Computed values

InAl2N3 (space group P3m1), at 4.5 GPa by r²SCAN (remark: without LO-TO splitting) -> highest optical phonon frequency at Γ 828 cm^-1
rhombohedral CsO$_{3}$Cl (space group R3m) by LDA -> calculated E$_{g}$^dir 4.564 eV